Calculated properties

NaLiSr4Co16Al12Si4 (P4mm)
functional: r²SCAN
calculated band-gap energy: 0.00 eV

Y3AlO6 (Cmc21), (110) surface
functional: r²SCAN
semilocal ionization energy: 5.47 eV
electron affinity E_ea calculated with a semilocal XC functional: 0.36 eV

TaNiB2 (Cmcm)
functional: GGA-PBEsol
magnetic moment per atom: 0.00 μB/atom

Bi7Ge6SbO24 (R3)
functional: HSE
calculated band-gap energy: 4.75 eV

Ca8(OH)14Te·H2O (Cm)
functional: r2SCAN+rVV10
E_form: -1.93 eV/atom

Mg2Cd3TeS4 (I-4m2)
functional: an optimally tuned hybrid (PBE-based)
tuned amount of Fock exchange in the short range: 35.0 %
spread Ω of the Wannier function used in the optimal tuning: 3.41 Å²

Na2Mg2Zr8Cd3N4 (P3m1)
functional: r²SCAN
flatness of the equilibrium crystal shape: 3.11
area fraction of the dominant facet family in the Wulff shape: 63 %
⟨γ⟩_Wulff: 0.72 J/m^2
nanoparticle formation energy (size 5 nm): -0.709 eV/atom
Wulff shape sphericity Ψ: 0.71

SrCaBe2O4 (Pc)
functional: r2SCAN+rVV10
magnetic moment per atom: 0.00 μB/atom